DFT results

DFT-PBEsol predicts that V2TaNbO8 (space group C222) has a crystallographic density Dx of 5.822 g/cm^3, an average nearest-neighbor distance of 1.971 Å, a lattice constant a of 5.470 Å, a lattice parameter b of 9.604 Å, a lattice parameter c of 5.470 Å and a mean nearest-neighbour (NN) distance of niobium for a coordination number of 6 of 1.980 Å.